Simulation summary

AlCu$_{5}$NiRu (#25) was studied in SG4, where its DOS near E$_{F}$ (about ±0.2 eV) equals 0.765 states/eV per atom.
Mo$_{3}$Ti (#225) (under an applied pressure of 5 GPa) was studied in vdW-DF2, where its DOS near E$_{F}$ (about ±0.2 eV) equals 0.848 states/eV per atom and its mean Fermi velocity ⟨v$_{F}$⟩ equals 5.459 10⁵ m/s.